Crystal  Symmetry  Theory  Result
ZrCdAg₂Se₂Te₂  Fmm2  HSE06 hybrid DFT  computed minimum direct band gap 1.503 eV; harmonic average of the effective mass of holes over crystal directions 0.646 mₑ
Rb₃BrI₂  P3̄m1  HSE06 hybrid DFT  computed minimum direct band gap 4.759 eV